Calculated properties

- Fr₂NiH₃F (No. 42): PBEsol ΔE_mix vs. I4/mmm Fr₂NiH₄ and I4/mmm Fr₂NiF₄ -20.44 meV per atom
- Fr₂NiHF₃ (No. 42): HSE06 ΔE_mix vs. I4/mmm Fr₂NiH₄ and I4/mmm Fr₂NiF₄ -17.94 meV per atom